DFT results

r2SCAN+D3(BJ)-ATM gives ZrSiC2 (P3m1) (remark: doubtful) an average ε∞ of 12.76 and a zero-frequency electronic refractive index (directional average) of 3.572.

PBE+D3(BJ) gives α-quartz silica (P3_221) (uniaxially strained by +2.4% along [0001]) an average ε∞ of 2.437. Experiment gives unstrained SiO2 (α-quartz, P3121) an electronic permittivity of 2.4.

DFT (PBEsol) gives K4CdP2 (R-3m) (uniaxially strained by -0.8% along [11-20]) (remark: doubtful) an average ε∞ of 4.976 and a zero-frequency electronic refractive index (directional average) of 2.231.

DFT (PBEsol) gives ordered Cd0.5Hg0.5BeS2 (P3m1) (uniaxially strained by +1.5% along [0001]) (remark: doubtful) an average ε∞ of 7.011.